{"compound": "R3m InGaZnO₄ with 11.1% of the Ga atoms replaced by Zr (1.4×10²¹ cm⁻³)", "system": "crystal with separate Ga and Zn layers, neutral dopants in a periodic supercell, undoped r2SCAN lattice parameters, without SOC", "method": "LAK on r2SCAN geometries", "remark": "not checked against measurements", "ΔEV on doping (host-core aligned) [eV]": -0.055, "spectral weight retained by the valence band edge [%]": 96, "Zr share of the VB edge [%]": 0.2, "CBM shift upon doping, with host-core alignment [eV]": 0.074, "conduction-band-edge spectral weight after doping [%]": 96, "Zr-projected weight of the conduction-band edge [%]": 0.9}
{"compound": "Te-doped Ge (Fd-3m, 8.1×10²⁰ cm⁻³, 1.85 at.% substitutional Te)", "system": "periodic arrangement of neutral dopant atoms, undoped bulk r2SCAN cell dimensions, without spin-orbit coupling, E_CBM evaluated at L", "method": "r2SCAN", "remark": "not checked against measurements", "ΔEV on doping (host-core aligned) [eV]": -0.120, "spectral weight retained by the valence band edge [%]": 96, "Te share of the VB edge [%]": 2.9, "CBM shift upon doping, with host-core alignment [eV]": -0.172, "conduction-band-edge spectral weight after doping [%]": 87, "Te-projected weight of the conduction-band edge [%]": 6.7}
{"compound": "P-4m2 Si₃Ge with 7.5×10²⁰ B atoms/cm³ occupying 6.25% of the Ge positions", "system": "ordered alloy, neutral dopants in a periodic supercell, undoped r2SCAN lattice parameters, without SOC", "method": "r2SCAN", "remark": "not checked against measurements", "ΔEV on doping (host-core aligned) [eV]": 0.062, "spectral weight retained by the valence band edge [%]": 99, "B share of the VB edge [%]": 2.0, "CBM shift upon doping, with host-core alignment [eV]": 0.074, "conduction-band-edge spectral weight after doping [%]": 95, "B-projected weight of the conduction-band edge [%]": 0.6}
{"compound": "SiGe (F-43m) with In on 6.25% of the Si sites (1.5×10²¹ cm⁻³)", "system": "ordered alloy, periodic array of neutral dopants, at the undoped r2SCAN lattice, no spin-orbit coupling", "method": "LAK on r2SCAN geometries", "remark": "not checked against measurements", "ΔEV on doping (host-core aligned) [eV]": 0.302, "spectral weight retained by the valence band edge [%]": 84, "In share of the VB edge [%]": 8.6, "CBM shift upon doping, with host-core alignment [eV]": 0.103, "conduction-band-edge spectral weight after doping [%]": 96, "In-projected weight of the conduction-band edge [%]": 2.6}